1. trigonal Ca2MgO3 (space group P-3m1, no. 164): LDA m_e* 0.63 m_0
2. monoclinic MgZnHg4S5Se (space group Cm, no. 8): MVS m_e* 0.16 m_0
3. tetragonal NaRbS (space group P42/mmc, no. 131): MN15-L m_e* 0.35 m_0
4. NiSe6I2 (space group P-1): r2SCAN+rVV10 m_e* 0.67 m_0
5. Hf3TiRh4As4 (space group P-43m): PBEsol m_e* 0.34 m_0
6. rhombohedral B4PAsSb2 (space group R3m, no. 160): r2SCAN m_e* 0.33 m_0
7. monoclinic Sr2Si2As3P (space group C2, no. 5): HLE16 (remark: doubtful) m_e* 0.49 m_0
8. monoclinic Zn3Sn2SiP6 (space group C2, no. 5): HSE06 m_e* 0.19 m_0
9. tetragonal Cu2YGaS4 (space group I-4, no. 82): LDA m_e* 0.27 m_0
10. orthorhombic RbAgGaF5 (space group Pmmm, no. 47): LMBJ m_e* 0.83 m_0
11. tetragonal K2ZnO2 (space group I4/mmm, no. 139): PBEsol m_e* 0.60 m_0
12. rhombohedral Hf3S5Se (space group R3, no. 146): BEEF-vdW m_e* 0.62 m_0